Simulation summary

According to PBEsol on HSE06 geometries, Co on the Ga site (CoGa) in GaN (charge +1, spin 5/2, about C3v symmetry, nucleus: Ga with 4 N at 1.94 to 1.96 Å, 5.2 Å from the atom with the most spin) has a ⁶⁹Ga quadrupolar coupling constant CQ of 4.75 MHz and a spin density integrated over the atom's Voronoi cell of -0.001 electrons.